Simulation summary

We ran PBEsol ΔSCF on r2SCAN+rVV10 geometries on an N atom (in C2H10HfN3; bonded to 2 C and Hf; accepting an H bond from N) of the adsorbed product of the step N-Hf(NH2)(NMe2)2* + NH3 → N-Hf(NH2)2(NMe2)* + HNMe2 (earlier: Hf(NMe2)4 binds at N-H and loses NMe2 as HNMe2, then NH3 replaces the grafted group's NMe2 with NH2, releasing HNMe2) on Si3N4(0001) (β phase, NH2: 6.0 nm⁻², NH: 6.0 nm⁻²) (at a coverage of 0.67/nm²) (remark: its lab check passed, but had no case like this; the product may have lower forms) and found that its BE(N 1s) relative to E_vac of the surface prior to adsorption (single-line experimental calibration) is 401.43 eV and its N 1s relative binding energy (substrate line set to zero) is 0.88 eV.
We ran r2SCAN ΔSCF on r2SCAN+rVV10 geometries on an N atom (in C2H8NSi; bonded to 2 C and Si; accepting an H bond from O) of the adsorbed product of the step O-SiH(NMe2)2* → O-SiH2(NMe2)* + MeN=CH2 (earlier: SiH(NMe2)3 binds at O-H and loses NMe2 as HNMe2) on (101)-oriented α-cristobalite SiO2 with a single-silanol surface concentration of 4.9 × 10¹⁴ cm⁻² (at a coverage of 0.61/nm²) (remark: its lab check passed, but had no case like this; the product may have lower forms) and found that its BE(N 1s) relative to E_vac of the surface prior to adsorption (single-line experimental calibration) is 404.81 eV.
We ran r2SCAN ΔSCF on r2SCAN+rVV10 geometries on an N atom (in C8H24N4Ta; bonded to 2 C and Ta, and to Al of the surface; one of 2 alike) of reacted Ta(NMe2)5 (split into C8H24N4Ta (on Al and O) and C2H6N (on Al)) on bare (0001) surface of α-Al2O3 (at a coverage of 0.73/nm²) (remark: its lab check passed, but had no case like this; other products may be lower) and found that its BE(N 1s) relative to E_vac of the surface prior to adsorption (single-line experimental calibration) is 404.31 eV.
When an N atom (in NH2; bonded to 2 H, and to 2 Ru of the surface) of the adsorbed product of the step NH3 → NH2* + H* (NH3 dissociates at a bond to H) on adsorbate-free Ru (0001) facet (at a coverage of 0.99/nm²) is calculated with RPBE ΔSCF on r2SCAN+rVV10 geometries (remark: the product may have lower forms), the binding energy Eb of the nitrogen 1s level with respect to the Fermi energy after calibration to one experimental line is 398.08 eV.
When an N atom (bonded to 2 C and Si, and to Hf of the surface) of intact adsorbed SiH(NMe2)3 on hydroxylated m-HfO2(-111) slab with 2.3 singly coordinated and 2.3 bridge-bonded OH groups per nm² of surface (at a coverage of 0.76/nm²) is calculated with r2SCAN ΔSCF on r2SCAN+rVV10 geometries (remark: its lab check passed, but had no case like this), the BE(N 1s) relative to E_vac of the surface prior to adsorption (single-line experimental calibration) is 404.08 eV.